Computed values

We ran LAK on r2SCAN+rVV10 geometries on HfS₂, P-3m1 phase, with 2.08% of Hf replaced by V (3.1 × 10^20 cm^-3) (bulk layered compound, periodic impurities in the neutral charge state, lattice vectors from r2SCAN+rVV10 before doping, SOC off) (remark: not checked against measurements) and found that its V character of the CBM is 2.2 % and its conduction band edge spin splitting (minority minus majority) is -0.002 eV.
When 4H-SiC (P63mc) with V on 6.25% of the Si sites (3.0×10²¹ cm⁻³) (periodic array of neutral dopants, site beside 4 C (quasi-cubic), at the undoped r2SCAN lattice, no spin-orbit coupling) is calculated with TASK on r2SCAN geometries (remark: not checked against measurements), the V character of the CBM is 21 % and the conduction band edge spin splitting (minority minus majority) is 0.033 eV.